Simulation summary

Q: What does HSE06 on r2SCAN geometries give for an O atom (of a hydroxyl; neighbours In at 2.19 Å (which has 6 O), In at 2.20 Å (6 O), Zn at 2.27 Å (4 O); H at 0.981 Å; 0.98 Å from the defect) at interstitial H (charge +1; as a hydroxyl; nearest metals In at 2.6 Å, In at 2.6 Å, Zn at 2.8 Å, Ga at 3.0 Å and Ga at 3.0 Å) in low-density a-InGaZnO4 model with ρ = 5.53 g·cm⁻³ (remark: such values missed their lab check; a learned potential made the glass)?
A: The ¹⁷O C_Q is -5.51 MHz and the η (EFG) is 0.54.